Simulation summary

1. Zr<sub>3</sub>PtSeS<sub>7</sub>, two-dimensional structure: r2SCAN meta-GGA (remark: doubtful: the cell and its end members may not have kept one structure) energy of mixing from Pt4SeS7 and Zr4SeS7 as such sheets 79.86 meV/atom